ordered Hf₀.₅Zr₀.₅O₂ (space group P2₁/c) was studied in DFT (PBEsol), where its V/N equals 12.5 Å³/atom. Mg₂Cr₂O₇ (space group C2/m) (up-up-down spin configuration) was studied in DFT (PBEsol), where its calculated band gap equals 0.48 eV. Within PET-OMat-S (machine-learned potential), TaCo2In (space group P4/mmm) is found to have a V/N of 15.0 Å³/atom. Within DFT (PBEsol), MnB₄ (manganese tetraboride) (space group Pnnm) (uniaxially strained by +1.5% along [100]) is found to have a density of states within about 0.2 eV of the Fermi energy of 0.207 states/eV per atom, a degree of spin polarisation around E_F of -8.26 %, a largest single-site spin moment (m_max) of 0.526 μB, a ΔE vs. the undeformed cell of 2.134 meV/atom and a uniaxial stress (+ tensile, − compressive) of 7.221 GPa. Within WC, Bi₃SbTe₃ (space group P2₁/m) (remark: doubtful: it includes the strain energy of another functional's geometry) is found to have a formation enthalpy of -0.06 eV atom⁻¹. BeCu₂PbSe₄ (space group Ama2) was studied in BEEF-vdW, where its density of states within about 0.4 eV of the Fermi energy equals 0.417 states/eV per atom. Within rSCAN, NaScAg₂Cl₆ (space group R3) (remark: doubtful: it includes the strain energy of another functional's geometry) is found to have a formation enthalpy of -1.64 eV atom⁻¹. Within WC, YMn2Sn2 (space group I4/mmm) (remark: not the ground state; doubtful: it includes the strain energy of another functional's geometry) is found to have a formation enthalpy of -0.11 eV atom⁻¹. Within SOGGA, Ca₅Au₄Mg (space group P4/mmm) (uniaxially strained by +1.2% along [001]) is found to have a V/N of 24.1 Å³/atom. Co₂Ni₃PtGe₆ (space group Pm) (constrained to the Co₂Ni₃PtSi₆ lattice) was studied in DFT (r2SCAN), where its density of states within about 0.4 eV of the Fermi energy equals 0.263 states/eV per atom. BaRhO6I (space group P312) (at 5 GPa) was studied in DFT (PBEsol) (remark: doubtful: two programs disagree under PBEsol), where its electron effective mass equals 1.48 m_0. Within rev-vdW-DF2, ZrPt₂Se₆ (space group C2/m) (biaxial ε_∥ = +1.2%, (001) plane) is found to have a ΔE vs. the undeformed cell of 1.417 meV/atom and a mean biaxial stress (tension positive) of 0.856 GPa. Sc4STe5 (space group C2/m) was studied in DFT (PBEsol), where its density of states within about 0.2 eV of the Fermi energy equals 0.303 states/eV per atom. Within PET-OMat-S (machine-learned potential), SrAg₂Ga₃ (space group P6/mmm) is found to have a V/N of 21.0 Å³/atom. Within RPA@r²SCAN, HgGeH₆ (space group Fm-3m) (remark: doubtful: it includes the strain energy of another functional's geometry) is found to have a formation enthalpy of 0.56 eV atom⁻¹. Within DFT (PBEsol), Zr₄FeIr₃ (space group I4/mmm) is found to have a V/N of 17.1 Å³/atom. CoPtCuAl₅ (space group P4mm) was studied in DFT (PBEsol), where its V/N equals 13.7 Å³/atom. Y₂Au₅P₂ (space group P4/mmm) was studied in r²SCAN+rVV10, where its calculated band gap equals 0.00 eV. Within SCAN+rVV10, Nb₂Co (space group P-3m1) is found to have a density of states within about 0.2 eV of the Fermi energy of 0.755 states/eV per atom, a degree of spin polarisation around E_F of 23.92 % and a largest single-site spin moment (m_max) of 1.624 μB. hexagonal InGaO₃ (space group P6₃/mmc) was studied in DFT (PBEsol), where its calculated direct gap E_g,dir equals 1.743 eV. Experiment gives InGaO3 (β-Ga2O3 type, C2/m) a band gap of 3.3 eV (approximate). LaMgGa (space group P6₃/mmc) was studied in DFT (r2SCAN), where its formation enthalpy equals -0.48 eV atom⁻¹. Within PBEsol+D3(BJ), N (nitrogen) (space group C2/m) (external pressure of 1.5 GPa) is found to have an electron effective mass of 1.86 m_0. HfMoSi₂C₄ (space group P3m1) (constrained to the TiMoSi₂C₄ lattice) was studied in hybrid DFT (HSE06), where its calculated band gap equals 0.00 eV. LaMnAl₆ (space group P4/mmm) (antiferromagnetic order between adjacent (100) planes) was studied in DFT (r2SCAN), where its V/N equals 19.6 Å³/atom.